Computed values

Ba2SnGe [Amm2] (+1.5% biaxial strain in the (001) plane) was studied in HSEsol, where its density of states within about 0.2 eV of the Fermi level equals 0.262 states/eV per atom, its mean Fermi velocity equals 2.872 10⁵ m/s, its energy relative to the unstrained cell equals 3.258 meV/atom and its mean in-plane stress, positive in tension equals 0.899 GPa. Nb₂WB₆ [R-3m] (lattice fixed to that of Mo₂WB₆) was studied in HISS, where its density of states within about 0.2 eV of the Fermi level equals 0.319 states/eV per atom. Within rMS-RPBEl, LaNiGa₃ [I-4m2] is found to have a density of states within about 0.2 eV of the Fermi level of 0.493 states/eV per atom. VMoSb₄ [Cm] was studied in HSE06, where its density of states within about 0.2 eV of the Fermi level equals 0.259 states/eV per atom. ZrAgGa₂ [P4/mmm] (at 6 GPa) was studied in PBEsol, where its density of states within about 0.2 eV of the Fermi level equals 0.341 states/eV per atom and its mean Fermi velocity equals 6.423 10⁵ m/s. Within HSE06, ruthenium aluminide [P4mm] (lattice fixed to that of AgAl) (remark: doubtful: a control may not isolate what it is meant to, or may not be quite as described) is found to have a density of states within about 0.2 eV of the Fermi level of 0.530 states/eV per atom. Ti3CuN [P63/mmc] was studied in MS2, where its density of states within about 0.2 eV of the Fermi level equals 0.693 states/eV per atom. Ga3BSb4 [R3m] was studied in PBEsol, where its density of states within about 0.2 eV of the Fermi level equals 0.043 states/eV per atom. Y₂InCu₃ [P4mm] (lattice fixed to that of Y₂AgCu₃) was studied in LDA, where its density of states within about 0.2 eV of the Fermi level equals 0.495 states/eV per atom. Within HSEsol+SOC, CuInSb [P3m1] (lattice fixed to that of AuInSb) is found to have a density of states within about 0.2 eV of the Fermi level of 0.408 states/eV per atom and a mean Fermi velocity of 10.18 10⁵ m/s. Ni₃Sn [P6₃/mmc] (-0.8% biaxial strain parallel to (10-10)) was studied in r2SCAN+rVV10, where its density of states within about 0.2 eV of the Fermi level equals 0.549 states/eV per atom, its energy relative to the unstrained cell equals 1.771 meV/atom and its mean in-plane stress, positive in tension equals -2.859 GPa. Within PBEsol, A15 Mo₃Sn [Pm-3n] (-1% biaxial strain parallel to (001)) is found to have a density of states within about 0.2 eV of the Fermi level of 0.590 states/eV per atom, an energy relative to the unstrained cell of 4.976 meV/atom and a mean in-plane stress, positive in tension of -5.027 GPa. BaPt₂Li₄ [I4/mmm] was studied in mBEEF, where its density of states within about 0.2 eV of the Fermi level equals 0.488 states/eV per atom. Within optB88-vdW, MgYSn₂ [P4/mmm] (+0.75% shear, axes [001] and [110]) is found to have a density of states within about 0.2 eV of the Fermi level of 0.468 states/eV per atom, a mean Fermi velocity of 7.261 10⁵ m/s, an energy relative to the unstrained cell of 0.090 meV/atom and a shear stress of 0.143 GPa. LaSc₂NC₂ [P-3m1] was studied in LDA, where its density of states within about 0.2 eV of the Fermi level equals 0.955 states/eV per atom. Within HISS, Ag₈Al [I4/mmm] (-3% biaxial strain parallel to (110)) is found to have a density of states within about 0.2 eV of the Fermi level of 0.229 states/eV per atom and a mean in-plane stress, positive in tension of -3.102 GPa. Mo₃IrRhAl₃ [P3m1] was studied in BLYP (remark: doubtful: the average over energy may be far from the value at the Fermi level itself, and can even change the other way), where its density of states within about 0.2 eV of the Fermi level equals 0.562 states/eV per atom. rocksalt zirconium nitride (-1.6% biaxial strain parallel to (111)) was studied in PBEsol, where its density of states within about 0.2 eV of the Fermi level equals 0.316 states/eV per atom, its mean Fermi velocity equals 10.27 10⁵ m/s and its mean in-plane stress, positive in tension equals -7.178 GPa. Within HSE06, RuAl₃ [C2/c] is found to have a density of states within about 0.2 eV of the Fermi level of 0.493 states/eV per atom. Si₇C [Amm2] (+2.25% shear, axes [100] and [001]) was studied in LAK, where its density of states within about 0.2 eV of the Fermi level equals 0.032 states/eV per atom. Pd₂Cu₂Sn [I4mm] was studied in vdW-DF-cx, where its density of states within about 0.2 eV of the Fermi level equals 0.343 states/eV per atom. Within r2SCAN+rVV10, WOBr3 [C2/m] (+1% uniaxial strain along [100]) is found to have a density of states within about 0.2 eV of the Fermi level of 0.887 states/eV per atom. AgCu₂InS₄ [I-42m] (lattice fixed to that of AgCu₂GaS₄) was studied in HSE06, where its density of states within about 0.2 eV of the Fermi level equals 0.510 states/eV per atom. B3AlP3As [Amm2] (at 1.5 GPa) was studied in AM05, where its density of states within about 0.2 eV of the Fermi level equals 0.064 states/eV per atom. KSmSe₂ [R-3m] was studied in PBEsol+SOC, where its density of states within about 0.2 eV of the Fermi level equals 2.062 states/eV per atom, its largest spin moment on one atom equals 5.154 μB and its largest orbital moment on one atom, in size equals 1.985 μB. Ti₃S₂Se₄ [P3m1] (+0.5% biaxial strain parallel to (0001)) was studied in optB88-vdW, where its density of states within about 0.2 eV of the Fermi level equals 0.250 states/eV per atom, its energy relative to the unstrained cell equals 0.445 meV/atom and its mean in-plane stress, positive in tension equals 0.683 GPa. Within WC+SOC, Hf₂RuZn [Fm-3m] is found to have a density of states within about 0.2 eV of the Fermi level of 0.584 states/eV per atom and a mean Fermi velocity of 3.786 10⁵ m/s. Within optPBE-vdW, CoAl2 [I4/mmm] (on the lattice of RuAl2) is found to have a density of states within about 0.2 eV of the Fermi level of 0.625 states/eV per atom and a mean Fermi velocity of 2.653 10⁵ m/s. Within PBEsol, V₂MoRu [P4/mmm] (lattice fixed to that of Nb₂MoRu) is found to have a density of states within about 0.2 eV of the Fermi level of 0.609 states/eV per atom and a mean Fermi velocity of 3.649 10⁵ m/s. Within MS-PBEl, MgScHf₂N [P4/mmm] is found to have a density of states within about 0.2 eV of the Fermi level of 0.470 states/eV per atom. Within LDA, Ru₅Ge [P2/m] (+2% uniaxial deformation along [010]) is found to have a density of states within about 0.2 eV of the Fermi level of 1.077 states/eV per atom. Within PBEsol, CoNiCuSn₂ [P3m1] (-2% biaxial strain parallel to (11-20)) is found to have a density of states within about 0.2 eV of the Fermi level of 0.553 states/eV per atom, an energy relative to the unstrained cell of 9.777 meV/atom and a mean in-plane stress, positive in tension of -5.320 GPa.